First-principles data

crystal & space group & case & method & remark & energy of formation [eV] \\
\hline
Mo2Ir5Pt & Amm2 & neutral Pt-on-Ir antisite (site 3 of 3), 32-atom cell, from the pure elements & hybrid DFT (HSE06) & doubtful: it includes the strain energy of another functional's geometry & 0.2 \\
La5CSe4 & I4 & neutral hydrogen in an interstitial position, 40-atom simulation cell, with respect to the elemental phases & PET-OMAD-S (machine-learned potential) & - & -0.8 \\
Pd3As & P1 & neutral arsenic vacancy, 32-atom cell, Pd-rich growth conditions & DFT (r2SCAN) & - & 0.8 \\
CaZrCu2 & P4/mmm & neutral antisite calcium on the zirconium sublattice, 32-atom simulation cell, with respect to the elemental phases & DFT (PBEsol) & - & 0.3 \\
Ca5Pd4Au & P4/mmm & neutral calcium vacancy (site 2 of 3), 40-atom simulation cell, with respect to the elemental phases & DFT (PBEsol) & - & 2.7 \\
Cd3Zn4Se7 & R3 & neutral Cd vacancy, 42-atom cell, from the pure elements & DFT (PBEsol) & doubtful & 3.0 \\
TiMo5Ge2 & P-4m2 & neutral molybdenum vacancy (next to 4 Ge, 8 Mo and 2 Ti), 32-atom simulation cell, with respect to the elemental phases & DFT (r2SCAN) & - & 2.7 \\
Cd6HgSe7 & R3m & neutral Hg-on-Cd antisite (site 3 of 6), 42-atom cell, from the pure elements & PET-MAD-S 1.6 (machine-learned potential) & - & 1.0 \\
Ni3Cu3S8 & R-3m & neutral interstitial nickel, 28-atom simulation cell, with respect to the elemental phases & hybrid DFT (HSE06) & doubtful: it includes the strain energy of another functional's geometry & 0.0 \\
In3Ga3P5As & P3m1 & neutral P-on-Ga antisite (site 2 of 3), 36-atom cell, from the pure elements & DFT (r2SCAN) & - & 2.8 \\
HfNbRh6 & P4/mmm & neutral Hf vacancy, 32-atom cell, from the pure elements & SOGGA & doubtful: it includes the strain energy of another functional's geometry & 6.3 \\
Ca5Zn2Al & Fmmm & neutral antisite zinc on the aluminum sublattice, 32-atom simulation cell, with respect to the elemental phases & hybrid DFT (HSE06) & doubtful: it includes the strain energy of another functional's geometry & 0.2 \\
Ir4Co & C2/m & neutral Co-on-Ir antisite, 30-atom cell, Co-rich & SevenNet-0 (machine-learned potential) & - & 0.2 \\
PdZnF4 & I-4 & neutral interstitial fluorine, 24-atom simulation cell, with respect to the elemental phases & hybrid DFT (HSE06) & doubtful: it includes the strain energy of another functional's geometry & -0.6 \\
Zn2SSe & Pm & neutral S vacancy (site 4 of 4), 32-atom cell, from the pure elements & DFT (LDA) & doubtful: it includes the strain energy of another functional's geometry & 4.3 \\
InGa2AlAs4 & C2/m & neutral copper in an interstitial position, 32-atom simulation cell, with respect to the elemental phases & hybrid DFT (HSE06) & doubtful: it includes the strain energy of another functional's geometry & -0.4 \\
Ge3Si2 & I41/amd & neutral H interstitial, 30-atom cell, Si-rich & DFT (r2SCAN) & - & 1.7 \\
Zr3TaWC5 & Cm & neutral antisite tantalum on the zirconium sublattice (site 3 of 3), 30-atom simulation cell, with respect to the elemental phases & DFT (PBEsol) & - & 0.4 \\
Ga3Al5As7Sb & Cm & neutral Al vacancy (site 2 of 5), 32-atom cell, from the pure elements & DFT (r2SCAN) & - & 3.7 \\
TiNbWN3 & P3m1 & neutral antisite niobium on the tungsten sublattice, 24-atom simulation cell, with respect to the elemental phases & DFT (PBEsol) & - & -1.8 \\
Co7Ga & Fm-3m & neutral Co vacancy (next to 10 Co and 2 Ga), 32-atom cell, Ga-rich & DFT (r2SCAN) & - & 1.4 \\
Ti3Nb2Ru6Al & Pmm2 & neutral Al-on-Nb antisite (site 2 of 2), 24-atom cell, from the pure elements & vdW-DF2 & doubtful: it includes the strain energy of another functional's geometry & -1.9 \\
HfTiAsP & P63mc & neutral titanium vacancy, 32-atom simulation cell, with respect to the elemental phases & MACE-MPA-0 (machine-learned potential) & - & 2.6 \\
Y4RuIr2 & R-3m & neutral antisite yttrium on the ruthenium sublattice, 28-atom simulation cell, with respect to the elemental phases & MACE-MPA-0 (machine-learned potential) & - & 1.8 \\